First-principles data

formula, symmetry, case, theory, remark, result
BaSrF2, C2/m, -, r²SCAN, -, unit-cell edge length a 7.705 Å; unit-cell edge length b 4.451 Å; c 7.104 Å; density ρ 3.844 g/cc; average nearest-neighbor distance 2.503 Å; average distance from Ba to its 6 nearest neighbors 2.716 Å
Be4SO7, #216, -, r²SCAN, doubtful: two programs disagree under PBEsol, enthalpy of formation -2.14 eV/atom
Heusler FeCo2In, #225, -, r2SCAN+rVV10, -, enthalpy of formation 0.01 eV/atom
AlSe, #160, -, r2SCAN-L, -, theoretical bandgap energy 1.46 eV
ZnPbSb2, #122, -, SevenNet-l3i5 (machine-learned potential), -, mean atomic volume 34.3 Å³ per atom
Sr2ScO3Cl, #129, -, MS1, doubtful: it includes the strain energy of another functional's geometry, enthalpy of formation -3.16 eV/atom
La2Al2O2Se3S, Pmc21, -, HSE06, -, density ρ 5.397 g/cc; average nearest-neighbor distance 2.168 Å; unit-cell edge length a 5.551 Å; unit-cell edge length b 5.940 Å; c 11.81 Å; mean bond length between the Al site and its 2 nearest neighbours 1.784 Å
GaIn3N4, Pmn21, -, HSE03, -, theoretical E_g (direct) 0.978 eV
Be3Zn3S5Se, P3m1, -, HSE06, -, theoretical E_g (direct) 3.365 eV
Co3InN, #221, -, LDA, -, "near-Fermi-level density of states (DOS, window half-width ≈ 0.2 eV) 0.843 states/eV per atom; degree of spin polarisation around E_F -25.80 %; maximum local spin moment 0.729 μB"
LiSrCuCl3F3, #1, -, r2SCAN+D4, not the ground state, magnetic moment per atom 0.22 μB/atom
W6MoSn, #200, on the lattice of Nb6MoSn, r²SCAN, -, electrical resistivity at 300 K 56.3 μΩ-cm